- PbTeO3 in P21/c: mTASK electron effective mass m* 0.80 m_e